DFT results

PBEsol+SOC gives ordered MgTe0.5Se0.5 (P4/mmm, #123) (1 + 1 superlattice) a calculated energy band gap of 0.48 eV.